[DD-PBE0 on HSE06 geometries] MgO, oxygen divacancy, charge +1, spin 1/2, about D2h symmetry, nucleus: Mg with 5 O at 2.03 to 2.10 Å, with the most spin, mean of 4 alike (remark: the isotropic part lacks core polarization): isotropic ²⁵Mg hyperfine coupling a = -10.9 MHz, axial ²⁵Mg hyperfine coupling b (A∥ = a + 2b) = -1.23 MHz
[r2SCAN on HSE06 geometries] alpha-quartz SiO2, B-for-Si substitution paired with a Mg-for-Si substitution, charge -2, spin 1/2, about C1 symmetry, nucleus: Mg with 4 O at 1.87 to 2.00 Å, part of the defect, 2.0 Å from the atom with the most spin (remark: the isotropic part lacks core polarization): isotropic ²⁵Mg hyperfine coupling a = 2.98 MHz, axial ²⁵Mg hyperfine coupling b (A∥ = a + 2b) = -0.21 MHz